Simulation summary

Compound	Space group	Case	Method	Remark	Result
RhPd	P-3m1	(10-11) surface, 9.1 Å film	HSE06	doubtful: it includes the strain energy of another functional's geometry	surface energy 1.83 J/m²
hexagonal Ni$_{3}$PtCo$_{3}$(0001) surface	P6$_{3}$/m, no. 176	film 10.2 angstroms in thickness	HSE06	-	calculated band gap 0.00 eV
Hf3Fe2In3	P31m	Zn substituting for In, 1 in 9	r2SCAN	-	density of states within about 0.4 eV of the Fermi level 0.714 states/eV per atom
trigonal ordered W$_{0.5}$Mo$_{0.5}$STe	P$\bar{3}$m1, no. 164	neutral Te$_\text{i}$, 48-atom cell, μ$_{i}$ = μ$_{i}$(pure element)	r2SCAN+rVV10	-	defect formation energy 2.62 eV